Computed values

Crystal, Symmetry, Method, ΔHf [eV per atom], observed
Na₆Ba₃Zr₂₆N₃₉, #146, r2SCAN, -1.61, -
rubidium aluminate, #122, r2SCAN, -2.79, -
Cd(ClO₄)₂, #205, HSE06, -0.12, -
CaGeI₄, #65, r2SCAN, -1.02, -
AlV₂O₆(OH), #65, r2SCAN, -2.48, -
Nb₄Mo₁₀P₇S₁₄, #150, r2SCAN+rVV10, -0.95, -
KBaNb₅O₉, #99, r2SCAN, -2.71, -
Bi2O3, Ia-3, r2SCAN, -1.17, "Bi2O3 (bismite, P21/c): formation enthalpy -137.4 kcal/mol"
Zn3(OH)2Se2, Fdd2, r2SCAN+rVV10, -1.00, -
Cd₄Zn₄SeS₇, #1, r2SCAN+rVV10, -0.86, -
PtSeS, P3m1, r2SCAN+rVV10, -0.43, -
NiTi₂Te₄, #13, r2SCAN, -0.64, -
Gd3BiO6, R-3, r2SCAN, -3.06, -
Cs₂Ta₂Te₃S₃, #17, r2SCAN+rVV10, -1.05, -
Zr₃Ni₅Pt₄, #164, r2SCAN, -0.72, -
Bi₅Te₄Se₂Cl₂, #166, r2SCAN+rVV10, -0.47, -